DFT results

r2SCAN+rVV10 run on Li3LaPo3 in R-3 finished: mean Bader basin volume (Li) = 4.2 Å³, mean Bader basin volume (La) = 24.4 Å³, mean Bader basin volume (Po) = 60.5 Å³
r2SCAN meta-GGA run on Ti6ZnTe2 in P-62m, no. 189 finished: mean Bader basin volume (Ti) = 13.4 Å³, mean Bader basin volume (Zn) = 21.3 Å³, mean Bader basin volume (Te) = 29.9 Å³
r2SCAN meta-GGA run on Ag8Al3 in C2/m, no. 12 finished: mean Bader basin volume (Ag) = 18.4 Å³, mean Bader basin volume (Al) = 11.7 Å³
r2SCAN meta-GGA run on Ba3Cu2Ga9 in Immm, no. 71 finished: mean Bader basin volume (Ba) = 27.2 Å³, mean Bader basin volume (Cu) = 16.6 Å³, mean Bader basin volume (Ga) = 21.9 Å³
r2SCAN meta-GGA run on LaPt4Ga in Cmmm, no. 65 finished: mean Bader basin volume (La) = 20.0 Å³, mean Bader basin volume (Pt) = 19.6 Å³, mean Bader basin volume (Ga) = 12.1 Å³
r2SCAN meta-GGA run on Hf4GeC2Bi in P-6m2 finished: mean Bader basin volume (Hf) = 13.6 Å³, mean Bader basin volume (Ge) = 23.9 Å³, mean Bader basin volume (C) = 14.5 Å³, mean Bader basin volume (Bi) = 28.7 Å³
r2SCAN meta-GGA run on CrSb2F in I4/mmm finished: mean Bader basin volume (Cr) = 13.3 Å³, mean Bader basin volume (Sb) = 23.9 Å³, mean Bader basin volume (F) = 11.9 Å³
r2SCAN meta-GGA run on Zr6Ti12O in R-3m, no. 166 finished: mean Bader basin volume (Zr) = 22.4 Å³, mean Bader basin volume (Ti) = 17.3 Å³, mean Bader basin volume (O) = 9.6 Å³
r2SCAN meta-GGA run on SrRhIrP2 in I-4m2, no. 119 finished: mean Bader basin volume (Sr) = 18.7 Å³, mean Bader basin volume (Rh) = 16.4 Å³, mean Bader basin volume (Ir) = 19.3 Å³, mean Bader basin volume (P) = 19.2 Å³
r2SCAN meta-GGA run on HfTaMn in Imma, no. 74 finished: mean Bader basin volume (Hf) = 15.7 Å³, mean Bader basin volume (Ta) = 19.8 Å³, mean Bader basin volume (Mn) = 16.5 Å³
r2SCAN+rVV10 run on Ba3Ce2ThBi6 in C2/m, no. 12 finished: mean Bader basin volume (Ba) = 30.5 Å³, mean Bader basin volume (Ce) = 24.1 Å³, mean Bader basin volume (Th) = 27.1 Å³, mean Bader basin volume (Bi) = 50.1 Å³
r2SCAN+rVV10 run on cadmium dichloride in R-3m, no. 166 finished: mean Bader basin volume (Cd) = 15.7 Å³, mean Bader basin volume (Cl) = 28.9 Å³
r2SCAN meta-GGA run on SrLa2IrO6 in P2_1/c, no. 14 finished: mean Bader basin volume (La) = 18.8 Å³, mean Bader basin volume (Sr) = 15.3 Å³, mean Bader basin volume (Ir) = 12.3 Å³, mean Bader basin volume (O) = 13.5 Å³
r2SCAN+rVV10 run on vacancy-ordered double perovskite cesium chlorostannate finished: mean Bader basin volume (Cs) = 35.8 Å³, mean Bader basin volume (Sn) = 12.3 Å³, mean Bader basin volume (Cl) = 31.1 Å³
r2SCAN+rVV10 run on CsYIn2Cl6 in R3, no. 146 finished: mean Bader basin volume (Cs) = 38.8 Å³, mean Bader basin volume (Y) = 14.2 Å³, mean Bader basin volume (In) = 34.0 Å³, mean Bader basin volume (Cl) = 34.5 Å³
r2SCAN meta-GGA run on barium carbodiimide in P3_121, no. 152 finished: mean Bader basin volume (Ba) = 25.0 Å³, mean Bader basin volume (C) = 6.7 Å³, mean Bader basin volume (N) = 17.4 Å³
r2SCAN meta-GGA run on Zr3InN in P-1, no. 2 finished: mean Bader basin volume (Zr) = 17.7 Å³, mean Bader basin volume (In) = 27.8 Å³, mean Bader basin volume (N) = 12.3 Å³
r2SCAN meta-GGA run on LiCaSnN in I4mm, no. 107 finished: mean Bader basin volume (Li) = 3.6 Å³, mean Bader basin volume (Ca) = 13.0 Å³, mean Bader basin volume (Sn) = 34.4 Å³, mean Bader basin volume (N) = 18.8 Å³
r2SCAN meta-GGA run on Ca3In2 in C2/c, no. 15 finished: mean Bader basin volume (Ca) = 17.5 Å³, mean Bader basin volume (In) = 51.7 Å³
r2SCAN+U+rVV10 run on cesium tetrabromomanganate in Pnma, no. 62 finished: mean Bader basin volume (Cs) = 39.9 Å³, mean Bader basin volume (Mn) = 14.8 Å³, mean Bader basin volume (Br) = 42.9 Å³
r2SCAN+rVV10 run on CsC2N2I3 in Pmmn finished: mean Bader basin volume (Cs) = 38.3 Å³, mean Bader basin volume (C) = 12.6 Å³, mean Bader basin volume (N) = 23.1 Å³, mean Bader basin volume (I) = 44.2 Å³
r2SCAN+U+rVV10 run on TlSn2VBr8 in P-1, no. 2 finished: mean Bader basin volume (Tl) = 33.0 Å³, mean Bader basin volume (Sn) = 25.7 Å³, mean Bader basin volume (V) = 10.3 Å³, mean Bader basin volume (Br) = 35.1 Å³
r2SCAN meta-GGA run on Ca5LaIn6 in Cmmm, no. 65 finished: mean Bader basin volume (Ca) = 15.6 Å³, mean Bader basin volume (La) = 26.5 Å³, mean Bader basin volume (In) = 40.1 Å³
r2SCAN meta-GGA run on PdPt2Cu in Imma finished: mean Bader basin volume (Pd) = 14.2 Å³, mean Bader basin volume (Pt) = 16.3 Å³, mean Bader basin volume (Cu) = 10.8 Å³
r2SCAN meta-GGA run on CaLa2Pt2 in P4/mbm finished: mean Bader basin volume (Ca) = 17.6 Å³, mean Bader basin volume (La) = 23.9 Å³, mean Bader basin volume (Pt) = 32.7 Å³
r2SCAN meta-GGA run on cesium hexafluorostannate(IV) in P-3m1, no. 164 finished: mean Bader basin volume (Cs) = 33.6 Å³, mean Bader basin volume (Sn) = 9.3 Å³, mean Bader basin volume (F) = 16.1 Å³
r2SCAN meta-GGA run on Ba2Au6Ga in P-3m1, no. 164 finished: mean Bader basin volume (Ba) = 23.8 Å³, mean Bader basin volume (Au) = 24.7 Å³, mean Bader basin volume (Ga) = 15.6 Å³
r2SCAN meta-GGA run on MgPd2In in Cmcm, no. 63 finished: mean Bader basin volume (Mg) = 5.6 Å³, mean Bader basin volume (Pd) = 21.9 Å³, mean Bader basin volume (In) = 17.0 Å³
r2SCAN meta-GGA run on ScNbMo4 in F-43m finished: mean Bader basin volume (Sc) = 10.7 Å³, mean Bader basin volume (Nb) = 17.5 Å³, mean Bader basin volume (Mo) = 19.2 Å³
r2SCAN+rVV10 run on RbCd2InCl6 in C2/c, no. 15 finished: mean Bader basin volume (Rb) = 27.5 Å³, mean Bader basin volume (Cd) = 18.1 Å³, mean Bader basin volume (In) = 28.0 Å³, mean Bader basin volume (Cl) = 31.8 Å³
r2SCAN+U run on CaCo(SeO4)2 in R-3 finished: mean Bader basin volume (Ca) = 13.4 Å³, mean Bader basin volume (Co) = 9.1 Å³, mean Bader basin volume (Se) = 8.0 Å³, mean Bader basin volume (O) = 13.5 Å³
r2SCAN+rVV10 run on C6H8N2O4 in P2_1/c, no. 14 finished: mean Bader basin volume (C) = 8.3 Å³, mean Bader basin volume (H) = 4.6 Å³, mean Bader basin volume (O) = 17.7 Å³, mean Bader basin volume (N) = 14.4 Å³